DFT results

a 5-layer stack of BN in Ab Bc Cb Ac Cb stacking, sites lettered from the bottom, anions in capitals | LDA (remark: not checked against measurements) | mean electrostatic potential at layer 2's atoms minus layer 1's (from the bottom): 161.2 mV | mean electrostatic potential at layer 3's atoms minus layer 2's (from the bottom): 0.0 mV | mean electrostatic potential at layer 4's atoms minus layer 3's (from the bottom): -140.4 mV | mean electrostatic potential at layer 5's atoms minus layer 4's (from the bottom): 126.6 mV
4-layer stack of H-MoTe2 in AbA BcB CaC BcB stacking, site order: bottom to top, uppercase = anion | r2SCAN+rVV10 (remark: not checked against measurements) | mean electrostatic potential at layer 2's atoms minus layer 1's (from the bottom): -44.9 mV | electron transfer upward from layer 1 to layer 2: 1.44 ×10¹² cm⁻² | mean electrostatic potential at layer 3's atoms minus layer 2's (from the bottom): -49.9 mV | electron transfer upward from layer 2 to layer 3: 1.55 ×10¹² cm⁻² | mean electrostatic potential at layer 4's atoms minus layer 3's (from the bottom): 41.8 mV | electron transfer upward from layer 3 to layer 4: -1.44 ×10¹² cm⁻²
an 8-layer stack of WSe2 in AbA BcB CaC AbA BcB CaC AbA BcB stacking, sites lettered from the bottom, anions in capitals | rev-vdW-DF2 with spin-orbit coupling (remark: not checked against measurements) | mean electrostatic potential at layer 2's atoms minus layer 1's (from the bottom): -42.5 mV | mean electrostatic potential at layer 3's atoms minus layer 2's (from the bottom): -53.1 mV | mean electrostatic potential at layer 4's atoms minus layer 3's (from the bottom): -53.0 mV | mean electrostatic potential at layer 5's atoms minus layer 4's (from the bottom): -52.8 mV | mean electrostatic potential at layer 6's atoms minus layer 5's (from the bottom): -52.9 mV | mean electrostatic potential at layer 7's atoms minus layer 6's (from the bottom): -53.2 mV
a 5-layer stack of WS2 in AbA BcB AbA BcB CaC stacking, sites lettered from the bottom, anions in capitals | rev-vdW-DF2 with spin-orbit coupling (remark: not checked against measurements) | mean electrostatic potential at layer 2's atoms minus layer 1's (from the bottom): -50.7 mV | mean electrostatic potential at layer 3's atoms minus layer 2's (from the bottom): 59.3 mV | mean electrostatic potential at layer 4's atoms minus layer 3's (from the bottom): -60.3 mV | mean electrostatic potential at layer 5's atoms minus layer 4's (from the bottom): -68.5 mV
5-layer stack of MoS2 in AbA BcB CaC BcB CaC stacking, site order: bottom to top, uppercase = anion | rev-vdW-DF2 (remark: not checked against measurements) | mean electrostatic potential at layer 2's atoms minus layer 1's (from the bottom): -52.9 mV | mean electrostatic potential at layer 3's atoms minus layer 2's (from the bottom): -61.3 mV | mean electrostatic potential at layer 4's atoms minus layer 3's (from the bottom): 60.0 mV | mean electrostatic potential at layer 5's atoms minus layer 4's (from the bottom): -70.0 mV
4L MoSe₂ (AbA/BcB/CbC/BaB), site order: bottom to top, uppercase = anion | rev-vdW-DF2 with spin-orbit coupling (remark: not checked against measurements) | mean electrostatic potential at layer 2's atoms minus layer 1's (from the bottom): -43.0 mV | mean electrostatic potential at layer 3's atoms minus layer 2's (from the bottom): -2.5 mV | mean electrostatic potential at layer 4's atoms minus layer 3's (from the bottom): -61.6 mV